First-principles data

## Rb7Ni2F11 [I4/mmm]
r2SCAN+U results
cell volume per atom: 18.3 Å^3/atom

## AlNaNi2O6 [C2/m]
PBEsol, quasi-harmonic to first order results
average linear thermal expansion coefficient at 300 K (PBEsol): 16.4 ppm/°C
DFT-PBEsol average linear TEC in the range 300–1000 K: 18.3 ppm/°C
average Grüneisen parameter at 300 K (PBEsol): 0.95
PBEsol thermal pressure coefficient at 300 K: 2.39 MPa/K

## InNa5O4 [Pmmn]
HSE06 results
theoretical band gap E_g: 3.31 eV

## O6ThV2 [Cmmm]
r2SCAN+U results
ΔE_f: -3.01 eV/atom

## SrPdSb [Pnma]
r2SCAN results
ΔE_f: -0.99 eV/atom

## AgF3Li [Pca21]
r2SCAN results
ρ: 4.49 g/cm^3
signed distance to the hull of all other phases (positive above): 44 meV/atom
cohesive energy per atom: 3.44 eV/atom

## SiF3 [C2/m]
r2SCAN+D4 results
magnetization M: 0.00 μB per atom

## NaYSe2 [R-3m]
HSEsol results
cell volume per atom: 24.9 Å^3/atom